Calculated properties

At the PBEsol level, Pb4SnS4Te (R3m) shows an average volume per atom of 26.7 Å3/atom.

At the PET-OMat-S (machine-learned potential) level, Hf2Zr4FeSn2 (Amm2) shows an average volume per atom of 21.2 Å3/atom.